r2SCAN with spin-orbit coupling, by independent particles and with the shift to HSE06's gap run on orthorhombic BiVO4, gap: HSE06, wavelength: 589, thickness: 500 finished: polarization-dependent absorption edge shift including spin-orbit effects = 0.02 eV, α_SOC(589 nm) = 0 per μm, solar cell efficiency limit η_max at 500 nm absorber thickness including spin-orbit interaction = 1.0 %, high-frequency dielectric constant in the independent-particle approximation with spin-orbit coupling = 5.78, V_d (with SOC) = 14.4